Computed values

## ordered Mg0.2Zn0.8S0.8Te0.2 (#160), (11-20) face, film thickness 3.9 Å
OFR2 results
remark: doubtful: it includes the strain energy of another functional's geometry
surface energy: 0.36 J m-2

## K2CaSnO4 (P2/m), neutral K vacancy (site 2 of 2), 32-atom cell
DFT (LDA) results
net μ_spin per cell: 0.953 Bohr magnetons
highest spin moment of any atom: 0.119 Bohr magnetons

## SrCa4Bi2O2 (Pmm2)
DFT-PBEsol results
K_0: 52 GPa

## CuAu (#221)
OFR2 results
D(E) averaged from about 0.2 eV below to about 0.2 eV above E_F: 0.305 states/eV per atom
mean magnitude of the group velocity on the Fermi surface: 10.82 10⁵ m/s

## SrGe2O5 (C2/c), Rb substituting for Sr, 1 in 4
r2SCAN+D3(BJ)-ATM results
net μ_spin per cell: 1 Bohr magnetons
highest spin moment of any atom: 0.668 Bohr magnetons

## Ag2SrTe2 (#164), neutral Te vacancy (V_Te), 45-atom supercell
hybrid DFT (HSE06) results
calculated largest energy gap near the Fermi level: 2.027 eV
calculated E_gap (HOMO-LUMO): 2.027 eV

## ZnIrMg4 (#87), Rh at the Ir position (Rh_Ir), 1/10 substitution
hybrid DFT (HSE06) results
substitutional energy: -0.27 eV

## Ti5N (#15)
r2SCAN+rVV10 results
E_form: -0.74 eV/atom

## Co7Rh3 (#38), (110) face, film thickness 7.8 Å
DFT (LDA) results
D(E) averaged from about 0.2 eV below to about 0.2 eV above E_F: 1.340 states/eV per atom
spin polarization ratio near the Fermi energy: -38.21 %
highest spin moment of any atom: 1.958 Bohr magnetons

## PdCo2Ti8Sb4 (#5), Hf at the Ti position (Hf_Ti), 1/16 substitution
r2SCAN+SOC results
remark: doubtful: it includes the strain energy of another functional's geometry
substitutional energy: 0.08 eV

## ordered Sc0.5In0.25Ga0.25N (#47), C at the N position (C_N) (next to 2 Ga and 4 Sc), 1/16 substitution
optB88-vdW results
remark: doubtful: it includes the strain energy of another functional's geometry
substitutional energy: 4.13 eV

## SnAu9 (#12), (100) face, film thickness 18.6 Å
hybrid DFT (HSE06) results
calculated band gap: 0.00 eV

## alpha-P3N5 (#15), C at the N position (C_N) (site 2 of 3), 1/20 substitution
DFT (r2SCAN) results
substitutional energy: 3.60 eV

## ScSi2TaO8 (#82), neutral Ta antisite on the Si site (Ta_Si) (site 1 of 2), 24-atom supercell, referenced to the pure elements
WC results
remark: doubtful: it includes the strain energy of another functional's geometry
energy of formation: 1.35 eV

## Y2Ga3Al3 (R-3m), neutral Y-on-Ga antisite, 32-atom cell, from the pure elements
DFT-PBEsol results
energy of formation: 0.32 eV

## SrPb2F6 (Immm)
hybrid DFT (HSE06) results
calculated largest energy gap near the Fermi level: 5.871 eV
calculated E_gap (HOMO-LUMO): 5.871 eV

## CuBa (#166), (11-20) face, film thickness 4.4 Å
r2SCAN+SOC results
remark: doubtful: it includes the strain energy of another functional's geometry
surface energy: 0.53 J m-2

## Ca3N2 (#164)
HSEsol results
calculated smallest direct gap: 2.847 eV
experiment: Ca3N2 (α, anti-bixbyite, Ia-3): band gap 1.55 eV

## Pb7S3Se4 (#12), P at the S position (P_S) (site 1 of 2), 1/9 substitution
revTPSS results
remark: doubtful: it includes the strain energy of another functional's geometry
substitutional energy: 1.91 eV

## Au3Sr (#166), (11-20) face, film thickness 11.7 Å
WC results
remark: doubtful: it includes the strain energy of another functional's geometry
surface energy: 0.85 J m-2

## AlCu2Pt (#216), (110) face, film thickness 4.2 Å
DFT-PBEsol results
surface energy: 1.65 J m-2

## 1T-PdSe2 (#164), (11-20) face, film thickness 5.6 Å
HISS results
D(E) averaged from about 0.2 eV below to about 0.2 eV above E_F: 0.256 states/eV per atom

## Al5Rh6Ti (#65), (010) face, film thickness 6.3 Å
hybrid DFT (HSE06) results
remark: doubtful
D(E) averaged from about 0.2 eV below to about 0.2 eV above E_F: 0.541 states/eV per atom

## ordered V3Sn0.5Ge0.5 (#200), Si at the Ge position (Si_Ge), 1/4 substitution
DFT-PBEsol results
substitutional energy: -0.48 eV

## InPd4Y5 (#123), (110) face, film thickness 7.4 Å
DFT (r2SCAN) results
remark: doubtful
D(E) averaged from about 0.2 eV below to about 0.2 eV above E_F: 0.603 states/eV per atom

## Au2Ca (#74), neutral Au vacancy (V_Au), 24-atom supercell
DFT-PBEsol results
D(E) averaged from about 0.4 eV below to about 0.4 eV above E_F: 0.339 states/eV per atom

## Tl2HSBr, slab model of the (100) surface, ≈12-Å-thick layer with the outermost Tl substituted by In, indices in the ordered crystal's lattice basis
DFT (r2SCAN) results
conduction band minimum below the vacuum level: 2.97 eV

## ordered Hf0.25Ti0.75Si (#26), neutral Hf vacancy (V_Hf), 32-atom supercell
DFT (r2SCAN) results
D(E) averaged from about 0.4 eV below to about 0.4 eV above E_F: 0.457 states/eV per atom

## orthorhombic SiAs2, Al at the Si position (Al_Si) (site 1 of 2), 1/16 substitution
PET-OMat-S+D3(BJ) (machine-learned potential) results
substitutional energy: -0.13 eV

## TiSnPtS6 (R3), sheet, 1 layer
DFT (LDA) results
hole eff. mass (directional harmonic avg.): 0.467 m_0

## Ir5Co (P-62m), (10-10) surface, 12.1 Å film
DFT-PBEsol results
remark: not the ground state
work function φ: 5.10 eV

## ordered Hg0.4Zn0.6S0.8Se0.2 (#8)
DFT (r2SCAN) results
electron effective mass: 0.12 m_0